DFT results

r²SCAN run on HfNbMn in Imma finished: V/N = 17.8 Å³/atom
r²SCAN run on TiNbZn in Fmm2 finished: product of resistivity and electron mean free path along the least favourable axis = 37.1 ×10⁻¹⁶ Ω m²